Calculated properties

formula	symmetry	case	theory	remark	volume [Å³/atom]
ordered Zr₀.₅Ti₀.₅Ni₃	Cmmm	-	vdW-DF	-	12.9
CoMo	P4/mmm	+2% biaxial strain in the (001) plane	TPSS	-	13.0
Zn₂MgO₃	I4/mmm	+2.25% biaxial strain in the (001) plane	WC	-	9.9
GaCa₃O	Pm3̄m	-0.8% biaxial strain in the (001) plane	HSE06 hybrid DFT	doubtful: the k-mesh, or the interpolation on it, may be too coarse	21.8